crystal; theory; interface spacing [angstrom]
Cu(111) coating on LiYF4(101); r2SCAN+rVV10; 2.15
Cu(001) coating on LaInO3(100); r2SCAN+rVV10; 1.67